| Compound | Symmetry | Case | Method | Result |
|---|---|---|---|---|
| La2CoB10 | Pbam, no. 55 | - | r²SCAN | reflectance at 450 nm 37 %; reflectance at 550 nm 38 %; reflectance at 633 nm 38 %; reflectance at 650 nm 39 % |
| C2H7NaO4S2 | Pna21 | - | r2SCAN+rVV10 | electron effective mass 0.95 mₑ |
| diselenium pentoxide | P21/c, no. 14 | - | r2SCAN+rVV10 | avg. Bader vol. (Se) 11.1 Å³; avg. Bader vol. (O) 16.4 Å³ |
| Ru2Pt3 | R-3m, no. 166 | - | r²SCAN | avg. Im ε_inter for λ from 800 to 2500 nm 89 |
| CrFeRh4Ga2 | P4/mmm | - | r²SCAN | n(Ga 4s) per atom summed over filled states 1.2; Ga 4s-band center vs. E_F (occupied states) -7.59 eV; n(Ga 4p) per atom summed over filled states 2.3; Ga 4p-band center vs. E_F (occupied states) -4.16 eV |
| Ge64O | P-43m, no. 215 | - | r²SCAN | n(Ge 4s) per atom summed over filled states 1.3; Ge 4s-band center vs. E_F (occupied states) -8.95 eV; n(Ge 4p) per atom summed over filled states 2.6; Ge 4p-band center vs. E_F (occupied states) -3.46 eV; n(O 2p) per atom summed over filled states 4.9; O 2p-band center vs. E_F (occupied states) -3.60 eV |
| Fe3Co5 | Fmmm, no. 69 | - | r²SCAN | V/N 11.3 Å³ per atom |
| Y8GeAs4S3 | R-3m, no. 166 | - | r²SCAN | real part of the dielectric function at 633 nm 5.3; imaginary relative permittivity (2nk) at 633 nm 6.3 |
| HfTiW4 | F-43m, no. 216 | - | r²SCAN | n(Hf 5d) per atom summed over filled states 3.0; Hf 5d-band center vs. E_F (occupied states) -1.85 eV; n(Ti 3d) per atom summed over filled states 2.7; Ti 3d-band center vs. E_F (occupied states) -1.34 eV; n(W 5d) per atom summed over filled states 5.0; W 5d-band center vs. E_F (occupied states) -2.49 eV |
| Na2U2HfTe6 | C2/m, no. 12 | - | HSE | calculated minimum direct band gap 0.72 eV |
| Sr2Rh4SnGe3 | P-4m2, no. 115 | - | r²SCAN | n(Rh 4d) per atom summed over filled states 8.5; Rh 4d-band center vs. E_F (occupied states) -2.68 eV; n(Sn 5s) per atom summed over filled states 1.4; Sn 5s-band center vs. E_F (occupied states) -7.91 eV; n(Sn 5p) per atom summed over filled states 2.7; Sn 5p-band center vs. E_F (occupied states) -3.41 eV |
| IrPdAs | P4/nmm, no. 129 | - | r²SCAN | n(Ir 5d) per atom summed over filled states 7.9; Ir 5d-band center vs. E_F (occupied states) -3.52 eV; n(Pd 4d) per atom summed over filled states 9.3; Pd 4d-band center vs. E_F (occupied states) -2.74 eV; n(As 4s) per atom summed over filled states 1.6; As 4s-band center vs. E_F (occupied states) -12.55 eV |
| ScRuGe | P-62m, no. 189 | - | r²SCAN | ω_p 2.86 eV; rms electron group velocity at E_F 4.17 ×10⁵ m/s; electrical resistivity times electron MFP 27.4 ×10⁻¹⁶ Ω m²; minimum unscreened plasma frequency 0.66 eV; ω_p,max 4.87 eV; ρλ product along the best axis 9.46 ×10⁻¹⁶ Ω m² |
| Ba3Ga2Si3 | Cmcm | - | r²SCAN | shortest Ga–Si bond length 2.52 Å; shortest Ba–Si bond length 3.14 Å |
| Sc3Pd2Al3Si | P-62m, no. 189 | - | r²SCAN | abs. cross section per particle volume (small sphere in water, 400–700 nm) 17 μm²/μm³; abs. cross section per particle volume (small sphere in water, 700–1350 nm) 4.0 μm²/μm³ |
| orthorhombic Gd2TiO5 | - | - | HSE | calculated band gap 4.81 eV |
| CaIrGe2 | Cmcm, no. 63 | - | r²SCAN | bulk modulus B_0 96 GPa |
| LaCu2O4 | I41/a, no. 88 | - | r²SCAN | C16 22.6 GPa |
| Y4IrPd2 | R-3m, no. 166 | Mössbauer signal from 193Ir nuclei | r²SCAN | Ir Mössbauer isomer shift with respect to iridium metal 2.01 mm/s |
| GdYCu2O2Te2 | P4mm, no. 99 | - | HSE | calculated minimum direct band gap 2.14 eV; calculated band gap in the presence of spin-orbit coupling 1.92 eV |
| Zn3P2S8 | P-3m1, no. 164 | - | r²SCAN | formation energy from the elements -0.50 eV atom⁻¹ |
| MnPt5 | Cmmm, no. 65 | - | r²SCAN | bulk modulus B_0 239 GPa |
| InGa3Sb4 | P-43m, no. 215 | - | r2SCAN+rVV10 | EFG asymmetry (Sb) 0.00; Sb quadrupolar coupling constant C_Q (absolute value) 55.4 MHz; position of the highest-frequency peak in the antimony NQR spectrum 16.6 MHz |
| Fe4Ir5Ga | P4/mmm, no. 123 | - | r²SCAN | V_zz(Ga) -1.90 ×10²¹ V/m²; EFG asymmetry (Ga) 0.00; Ga quadrupolar coupling constant C_Q (absolute value) 7.85 MHz; position of the highest-frequency peak in the gallium NQR spectrum 3.92 MHz |